{"compound": "bare Cu(111)", "system": "reaction [C6H6N]* + Ta(NtBu)(NMe2)3 → NMe2* + [C6H6N]Ta(NtBu)(NMe2)2 (Ta(NtBu)(NMe2)3 = (tert-butylimido)tris(dimethylamido)tantalum) at a full inhibitor layer of aniline (bound by aniline → C6H6N* + ½ H2; 5.4 per nm²), 1.48 nm² cell, gas at 10 Pa", "method": "transition-state theory on optB88-vdW//r²SCAN+rVV10", "remark": "not checked against measurements; a surface atom is drawn up, over an unknown barrier; with estimated vibrations", "EA (Arrhenius) for volatile product desorption at 250 °C [eV]": 1.66, "log10 of the first-order rate constant for desorption of the gaseous product in s⁻¹ at 250 °C": 4.0}
{"compound": "non-crystalline HfO2 with 6.7 surface OH groups per square nanometer", "system": "reaction O-H* + LaCp3 → O-La(C5H5)2* + CpH (LaCp3 = tris(cyclopentadienyl)lanthanum) at a full inhibitor layer of (dimethylamino)trimethylsilane (bound by SiMe3(NMe2) + H* → SiC3H9* + C2H7N; 2.5 per nm²), less one molecule per cell,, 1.19 nm² surface unit cell, gas-phase pressure of 10 Pa", "method": "transition-state theory on ωB97M-V//r²SCAN+rVV10", "remark": "not checked against measurements; one patch of a glass that a learned potential made; with estimated vibrations", "log10 of the net rate per site in s⁻¹ at 150 °C, ignoring competing reactions": -1.7, "log10 of the net rate per site in s⁻¹ at 250 °C, ignoring competing reactions": -0.2, "log10 of the net rate per site in s⁻¹ at 350 °C, ignoring competing reactions": -0.6}
{"compound": "methylated amorphous SiO2 (a model of SiOCH), with 2.8 Si-CH3 and 1.4 OH per nm², carrying the product of O-H* + Mo(PhEt)2 → O-Mo(PhEt)(PhEt·H)*", "system": "reaction Mo(PhEt)(PhEt·H)* + H2 → MoH(PhEt)(PhEt·H)* + H* (with that H on an atom that held the fragment), 1.45 nm² of surface per supercell", "method": "optB88-vdW//r²SCAN+rVV10", "remark": "not checked against measurements; a lower path may exist; one patch of a glass that a learned potential made; the precursor's own reaction is doubtful; the slab may have a lower form", "barrier height measured from the adsorbed state [eV]": 1.17, "energy of the transition state with respect to the separated reactants [eV]": 1.07}
{"compound": "W(110) (clean surface)", "system": "reaction SiH2(NEt2)2 → SiH2(NEt2)* + NEt2* (SiH2(NEt2)2 = bis(diethylamino)silane) at a full inhibitor layer of butanethiol (bound by BuSH → C4H9S* + ½ H2; 6.1 per nm²), less one molecule per cell,, 1.48 nm² surface unit cell, gas-phase pressure of 10 Pa", "method": "transition-state theory on r²SCAN+rVV10", "remark": "not checked against measurements; from a constrained structure, not a true saddle; the inhibitors move aside, over an unknown barrier; the reference layer relaxed to a lower form; the top may be a constrained point on the way into the layer; with estimated vibrations", "log10 A (s⁻¹), reaction from the adsorbed state, 250 °C": 11.5, "log10 of the forward rate constant from the adsorbed state (s⁻¹) at 250 °C": -20.3}
{"compound": "Ru(0001) (clean surface)", "system": "reaction Hf(NMe2)4 → Hf(NMe2)3* + NMe2* (Hf(NMe2)4 = tetrakis(dimethylamido)hafnium) at a full inhibitor layer of phenol (bound by phenol → C6H5O* + ½ H2; 2.5 per nm²), 1.57 nm² of surface per supercell", "method": "optB88-vdW//r²SCAN+rVV10", "remark": "not checked against measurements; from a constrained structure, not a true saddle; the inhibitors move aside, over an unknown barrier", "energy of the transition state with respect to the separated reactants [eV]": 0.64, "barrier height measured from the adsorbed state [eV]": 1.66, "ETS(inhibited) − ETS(uninhibited), each at its best site [eV]": 3.20}
{"compound": "Mo(110) (clean surface)", "system": "reaction C2H5S* → C2H5* + S* at a full inhibitor layer of diethyl sulfide (bound by Et2S → C2H5S* + C2H5*; 2.6 per nm²), 1.54 nm² of surface per supercell", "method": "transition-state theory on rev-vdW-DF2//r²SCAN+rVV10", "remark": "r2SCAN+rVV10 missed its lab check on layers' densities and losses; other bonds change too; the loss may only thin the layer; the product can fall back, so it assumes a further step that takes 1 s; the products may lie far above their lowest places; the reference surface relaxed to a lower form; with estimated vibrations", "log10 of the net rate per site in s⁻¹ at 150 °C, ignoring competing reactions": 5.9, "log10 of the net rate per site in s⁻¹ at 250 °C, ignoring competing reactions": 4.8, "log10 of the net rate per site in s⁻¹ at 350 °C, ignoring competing reactions": 4.0, "log10 of the net rate per site in s⁻¹ at 450 °C, ignoring competing reactions": 3.4}
{"compound": "pristine TiN(100)", "system": "reaction [C6H5N]H* + LaCp3 → [C6H5N]La(C5H5)2* + CpH (LaCp3 = tris(cyclopentadienyl)lanthanum) at a full inhibitor layer of aniline (bound by aniline → C6H6N* + ½ H2; 4.5 per nm²), less one molecule per cell,, 1.78 nm² surface unit cell, gas-phase pressure of 10 Pa", "method": "transition-state theory on r²SCAN+rVV10", "remark": "not checked against measurements; from a constrained structure, not a true saddle; the final products' energy is unknown; with estimated vibrations", "log10 of the net rate per site in s⁻¹ at 150 °C, ignoring competing reactions": -24.2, "log10 of the net rate per site in s⁻¹ at 250 °C, ignoring competing reactions": -19.8, "log10 of the net rate per site in s⁻¹ at 350 °C, ignoring competing reactions": -16.8}
{"compound": "non-crystalline Al2O3 with 7.2 surface OH groups per square nanometer", "system": "reaction O-H* + MoCl5 → O-MoCl4* + HCl at a full inhibitor layer of benzoic acid (bound by PhCOOH + OH* → C7H5O2* + H2O; 4.5 per nm²), less one molecule per cell,, 1.11 nm² of surface per supercell", "method": "rev-vdW-DF2//r²SCAN+rVV10", "remark": "not checked against measurements; one patch of a glass that a learned potential made; other bonds change too; the slab has a lower form", "ΔE_rxn (separated reactants → adsorbed products) [eV]": -0.80, "ΔE, separated reactants → separated products [eV]": -0.80}